Simulation summary

At the LDA level, Cd6S2SeTe3 in Cm shows a d_min(S–first shell) of 2.502 Å and a longest S–X distance (X = first-shell neighbor) of 2.550 Å.

According to r2SCAN+D3(BJ), ReMoS4 in Pm has a d_min(S–first shell) of 2.362 Å and a longest S–X distance (X = first-shell neighbor) of 2.449 Å.

At the PBE+D3(BJ) level, Hf3ZrS8 in C2/m shows a d_min(S–first shell) of 2.532 Å and a longest S–X distance (X = first-shell neighbor) of 2.555 Å.

At the rev-vdW-DF2 level, Pd2Se3S in Pc shows a d_min(S–first shell) of 2.285 Å and a longest S–X distance (X = first-shell neighbor) of 2.380 Å.

According to PBEsol, Pb6S3Se2Te in P2/m has a d_min(S–first shell) of 3.017 Å and a longest S–X distance (X = first-shell neighbor) of 3.055 Å.

According to PBE+D3(BJ), NbWS4 in Cm has a d_min(S–first shell) of 2.406 Å and a longest S–X distance (X = first-shell neighbor) of 2.465 Å.